DFT results

| compound | space group | case | functional | average Poisson strain [%] |
|---|---|---|---|---|
| hexagonal WMo3S8 (tungsten molybdenum sulfide) | P-6m2 | -1.5% [11-20] uniaxial strain | PBE+D3(BJ) | 0.264 |
| hexagonal Y2InGaO6 (yttrium indium gallium oxide) | P-6m2 | +2% [1-100] uniaxial strain | GGA-PBEsol | -0.692 |
| klockmannite cupric selenide | - | +2% [0001] uniaxial strain | GGA-PBEsol | -0.257 |
| tetragonal Ta4WC5 (tantalum tungsten carbide) | I4/m | +4.5% [001] uniaxial strain | GGA-PBE | -0.729 |
| CaCoSi2O6 | C2/c | +2% uniaxial strain along [010] | GGA-PBEsol | -0.519 |
| 14H-carborundum | P3m1 | +0.8% [11-20] uniaxial strain | GGA-PBEsol | -0.124 |
| trigonal TiNbAlC (titanium niobium aluminum carbide) | P-3m1 | +1.2% [1-100] uniaxial strain | DFT-LDA | -0.260 |
| tetragonal SnGeO2 | P4/nmm | +3% [110] uniaxial strain | rev-vdW-DF2 | -0.407 |
| tetragonal niobium monoarsenide | I41md | +1.2% [001] uniaxial strain | GGA-PBEsol | -0.333 |
| tetragonal Fe6PtGe (iron platinum germanide) | P4/mmm | -1.6% [001] uniaxial strain | GGA-PBE | 0.717 |
| trigonal SnGeSi | P3m1 | -1% [11-20] uniaxial strain | r²SCAN | 0.214 |
| GeGa4Te7 | P-3m1 | -2% uniaxial strain along [1-100] | rev-vdW-DF2 | 1.264 |
| tetragonal Cd2ZnN2 (cadmium zinc nitride) | I4/mmm | +0.75% [110] uniaxial strain | GGA-PBEsol | -0.281 |
| InGaN2 | P3m1 | -1% uniaxial strain along [0001] | GGA-PBEsol | 0.286 |
| rhombohedral Sb | R-3m | -0.75% uniaxial strain along [1-100] | GGA-PBE | 0.255 |
| rhombohedral B2AsSb | R3m | -2% [0001] uniaxial strain | GGA-PBEsol | 0.273 |